DFT results

When a surface Cu atom (bonded to O, and to O of the adsorbate; 0.6 Å below the adsorbate-free surface's top heavy atom) beside intact adsorbed EtOH on bare Cu2O(111) (coverage 0.81 per nm²) is calculated with r²SCAN ΔSCF on r²SCAN+rVV10 geometries (remark: its lab check passed, but had no case like this; another termination may be more stable; the surface is metastable, as it has a lower form; includes a rearrangement of the slab; its calibration, in a metal, may not carry over; less sure for a transition metal in a compound), the E_B(Cu 2p3/2) (adsorbate-free surface E_vac = 0, calibrated to one experimental line) is 937.69 eV.

When a surface Cu atom (bonded to 7 Cu, and to C of the adsorbate; 0.1 Å above the adsorbate-free surface's top heavy atom; Cu-Cu 2.46 to 2.54 Å, Cu-adsorbate C 2.08 Å) beside the adsorbed product of the step CoCp(CO)2 → Co(C5H5)(CO)* + CO* on bare Cu(110) (coverage 0.93 per nm²) is calculated with PBEsol ΔSCF on r²SCAN+rVV10 geometries (remark: its lab check passed, but had no case like this; the product may have lower forms), the binding energy of the Cu 2p3/2 photoemission line (zero at the Fermi level, calibrated using one measured line) is 932.79 eV and the Cu 2p3/2 CLS relative to the substrate component is -0.02 eV.